Calculations on beta-Sn [I41/amd] with optB88-vdW yield a frequency of the lowest Γ-point optical mode (negative values denote imaginary frequencies) of 43.84 1/cm. With PBEsol, we obtain for tetragonal ordered Sn₀.₈Ge₀.₂Te [#79] a frequency of the lowest Γ-point optical mode (negative values denote imaginary frequencies) of 28.57 1/cm, a mean κ_lat (T = 300 K) of 1.886 W/(m K), a lattice contribution to the thermal conductivity normal to the c axis at 300 K of 1.862 W/(m K), a lattice contribution to the c-axis thermal conductivity at 300 K of 1.933 W/(m K) and an average lattice thermal conductivity of the isotopically pure crystal at 300 K of 1.899 W/(m K). With MACE-MPA-0+D3(BJ) (machine-learned potential), we obtain for tetragonal MgLiNaSe₂ [#119] a frequency of the lowest Γ-point optical mode (negative values denote imaginary frequencies) of -44.30 1/cm. Calculations on cubic krypton [#223] (at p = 3 GPa) with LDA yield a frequency of the lowest Γ-point optical mode (negative values denote imaginary frequencies) of 31.08 1/cm. With PBEsol, we obtain for Ga3B2NAs4 [R3m] a frequency of the lowest Γ-point optical mode (negative values denote imaginary frequencies) of 50.82 1/cm. With PBEsol, we obtain for tetragonal NbSr₂O₄ [#139] (cell parameters taken from Ba₂NbO₄) a frequency of the lowest Γ-point optical mode (negative values denote imaginary frequencies) of 42.77 1/cm. Calculations on cubic InRh₂Ti [#225] (cell parameters taken from MgRh₂In) with r²SCAN yield a frequency of the lowest Γ-point optical mode (negative values denote imaginary frequencies) of 142.2 1/cm. With PET-OMAD-S (machine-learned potential), we obtain for cubic Mg₆Si₂N [#225] a frequency of the lowest Γ-point optical mode (negative values denote imaginary frequencies) of 36.88 1/cm. Calculations on trigonal ZnCo₂HfGe₂ [#164] with MACE-MPA-0 (machine-learned potential) yield a frequency of the lowest Γ-point optical mode (negative values denote imaginary frequencies) of 84.66 1/cm. With MACE-MPA-0 (machine-learned potential), we obtain for NaZn2AlS4 [I-42m] a frequency of the lowest Γ-point optical mode (negative values denote imaginary frequencies) of 88.43 1/cm. With r²SCAN, we obtain for tetragonal Li₄Au [#139] (cell parameters taken from AuMg₄) a frequency of the lowest Γ-point optical mode (negative values denote imaginary frequencies) of 44.72 1/cm. Calculations on Gd2La2ON3 [Pm] with r²SCAN yield a frequency of the lowest Γ-point optical mode (negative values denote imaginary frequencies) of 92.19 1/cm.